1. SrPS4 [P-1]: r2SCAN+rVV10 and r2SCAN centre of the most intense infrared absorption band 583 cm-1, band strength A of the most intense IR absorption 427 km/mol, total IR intensity 1697 km/mol, highest LO frequency of the IR-active modes 637 cm-1
2. CaHPO3·H2O [P2_1/c]: r2SCAN+rVV10 and r2SCAN centre of the most intense infrared absorption band 3442 cm-1, band strength A of the most intense IR absorption 1501 km/mol, total IR intensity 6660 km/mol, highest LO frequency of the IR-active modes 3494 cm-1
3. Cu3VSeS3 [R3m]: DFT (r2SCAN) centre of the most intense infrared absorption band 446 cm-1, band strength A of the most intense IR absorption 324 km/mol, total IR intensity 467 km/mol, highest LO frequency of the IR-active modes 454 cm-1
4. Cu4ZnFeGe2S8 [Amm2]: r2SCAN and HSE06 centre of the most intense infrared absorption band 355 cm-1, band strength A of the most intense IR absorption 387 km/mol, total IR intensity 2929 km/mol, highest LO frequency of the IR-active modes 383 cm-1
5. Ag2WSe4 [I-42m]: r2SCAN+rVV10 and r2SCAN centre of the most intense infrared absorption band 279 cm-1, band strength A of the most intense IR absorption 208 km/mol, total IR intensity 308 km/mol, highest LO frequency of the IR-active modes 294 cm-1
6. MgZn2Te3 [Cc]: r2SCAN+rVV10 and r2SCAN centre of the most intense infrared absorption band 258 cm-1, band strength A of the most intense IR absorption 184 km/mol, total IR intensity 1084 km/mol, highest LO frequency of the IR-active modes 276 cm-1
7. In2WO6 [P4_2/mnm]: DFT (r2SCAN) centre of the most intense infrared absorption band 294 cm-1, band strength A of the most intense IR absorption 3835 km/mol, total IR intensity 12226 km/mol, highest LO frequency of the IR-active modes 762 cm-1
8. CdCl2-type CoCl2 [R-3m]: r2SCAN+U+rVV10 and HSE06 centre of the most intense infrared absorption band 220 cm-1, band strength A of the most intense IR absorption 325 km/mol, total IR intensity 379 km/mol, highest LO frequency of the IR-active modes 290 cm-1
9. MgNiFe4O8 [R3m]: r2SCAN+U and HSE06 centre of the most intense infrared absorption band 334 cm-1, band strength A of the most intense IR absorption 3175 km/mol, total IR intensity 10802 km/mol, highest LO frequency of the IR-active modes 691 cm-1
10. CrTa3(PO4)6 [R3]: r2SCAN+U and HSE06 centre of the most intense infrared absorption band 938 cm-1, band strength A of the most intense IR absorption 14083 km/mol, total IR intensity 47707 km/mol, highest LO frequency of the IR-active modes 1306 cm-1
11. GaSi3C3N [Pm]: DFT (r2SCAN) centre of the most intense infrared absorption band 783 cm-1, band strength A of the most intense IR absorption 2326 km/mol, total IR intensity 10115 km/mol, highest LO frequency of the IR-active modes 972 cm-1
12. Dy2(SO3)2(SO4)·2H2O [C2/c]: DFT (r2SCAN) centre of the most intense infrared absorption band 3512 cm-1, band strength A of the most intense IR absorption 2076 km/mol, total IR intensity 15362 km/mol, highest LO frequency of the IR-active modes 3671 cm-1
13. CdZnGe2As4 [I-4]: DFT (r2SCAN) centre of the most intense infrared absorption band 265 cm-1, band strength A of the most intense IR absorption 537 km/mol, total IR intensity 1197 km/mol, highest LO frequency of the IR-active modes 276 cm-1
14. Sr4SbAsO [I4mm]: r2SCAN+rVV10 and r2SCAN centre of the most intense infrared absorption band 331 cm-1, band strength A of the most intense IR absorption 1307 km/mol, total IR intensity 3069 km/mol, highest LO frequency of the IR-active modes 369 cm-1
15. VO2 [P-1]: r2SCAN+U and HSE06 centre of the most intense infrared absorption band 662 cm-1, band strength A of the most intense IR absorption 858 km/mol, total IR intensity 3516 km/mol, highest LO frequency of the IR-active modes 967 cm-1
16. YAlCO [P6_3mc]: DFT (r2SCAN) centre of the most intense infrared absorption band 520 cm-1, band strength A of the most intense IR absorption 2221 km/mol, total IR intensity 5544 km/mol, highest LO frequency of the IR-active modes 796 cm-1
17. K2Ti2O5 [C2/m]: DFT (r2SCAN) centre of the most intense infrared absorption band 468 cm-1, band strength A of the most intense IR absorption 2243 km/mol, total IR intensity 8378 km/mol, highest LO frequency of the IR-active modes 937 cm-1
18. dugganite-type Pb3Mn3(TeO6)(PO4)2: r2SCAN+U and HSE06 centre of the most intense infrared absorption band 991 cm-1, band strength A of the most intense IR absorption 2387 km/mol, total IR intensity 15384 km/mol, highest LO frequency of the IR-active modes 1100 cm-1
19. Mn3Fe(PO4)4 [Pm]: r2SCAN+U and HSE06 centre of the most intense infrared absorption band 1020 cm-1, band strength A of the most intense IR absorption 2952 km/mol, total IR intensity 24239 km/mol, highest LO frequency of the IR-active modes 1221 cm-1
20. Cu2As4S3Cl2 [P2_1/m]: r2SCAN+rVV10 and r2SCAN centre of the most intense infrared absorption band 169 cm-1, band strength A of the most intense IR absorption 239 km/mol, total IR intensity 967 km/mol, highest LO frequency of the IR-active modes 377 cm-1
21. MgBeSi2P4 [I-4]: DFT (r2SCAN) centre of the most intense infrared absorption band 496 cm-1, band strength A of the most intense IR absorption 2093 km/mol, total IR intensity 3581 km/mol, highest LO frequency of the IR-active modes 543 cm-1
22. chalcopyrite AgAlS2: DFT (r2SCAN) centre of the most intense infrared absorption band 441 cm-1, band strength A of the most intense IR absorption 563 km/mol, total IR intensity 1470 km/mol, highest LO frequency of the IR-active modes 492 cm-1
23. CsMgI3 [P6_3/mmc]: r2SCAN+rVV10 and r2SCAN centre of the most intense infrared absorption band 225 cm-1, band strength A of the most intense IR absorption 342 km/mol, total IR intensity 704 km/mol, highest LO frequency of the IR-active modes 252 cm-1
24. AgBi2F12 [P-1]: r2SCAN+rVV10 and HSE06 centre of the most intense infrared absorption band 436 cm-1, band strength A of the most intense IR absorption 562 km/mol, total IR intensity 2664 km/mol, highest LO frequency of the IR-active modes 614 cm-1
25. AgInP2Se6 [P-31c]: r2SCAN+rVV10 and r2SCAN centre of the most intense infrared absorption band 427 cm-1, band strength A of the most intense IR absorption 1156 km/mol, total IR intensity 1970 km/mol, highest LO frequency of the IR-active modes 446 cm-1
26. nickelaustinite (CaNi(AsO4)(OH)): r2SCAN+U and HSE06 centre of the most intense infrared absorption band 3500 cm-1, band strength A of the most intense IR absorption 1168 km/mol, total IR intensity 5681 km/mol, highest LO frequency of the IR-active modes 3528 cm-1
27. CoZrSbO6 [P4_2nm]: r2SCAN+U and HSE06 centre of the most intense infrared absorption band 380 cm-1, band strength A of the most intense IR absorption 2699 km/mol, total IR intensity 11031 km/mol, highest LO frequency of the IR-active modes 785 cm-1
28. LiB6C [Amm2]: DFT (r2SCAN) centre of the most intense infrared absorption band 291 cm-1, band strength A of the most intense IR absorption 223 km/mol, total IR intensity 872 km/mol, highest LO frequency of the IR-active modes 1501 cm-1
29. KHoS2 [R-3m]: r2SCAN+rVV10 and r2SCAN centre of the most intense infrared absorption band 187 cm-1, band strength A of the most intense IR absorption 1081 km/mol, total IR intensity 1379 km/mol, highest LO frequency of the IR-active modes 305 cm-1
30. tetragonal spinel NiRh2O4: r2SCAN+U and HSE06 centre of the most intense infrared absorption band 505 cm-1, band strength A of the most intense IR absorption 2144 km/mol, total IR intensity 3974 km/mol, highest LO frequency of the IR-active modes 641 cm-1
31. InZr2(PO4)3 [R-3c]: DFT (r2SCAN) centre of the most intense infrared absorption band 999 cm-1, band strength A of the most intense IR absorption 10626 km/mol, total IR intensity 22460 km/mol, highest LO frequency of the IR-active modes 1219 cm-1
32. Ag3Mg2SbO6 [P3_112]: DFT (r2SCAN) centre of the most intense infrared absorption band 600 cm-1, band strength A of the most intense IR absorption 2183 km/mol, total IR intensity 6381 km/mol, highest LO frequency of the IR-active modes 727 cm-1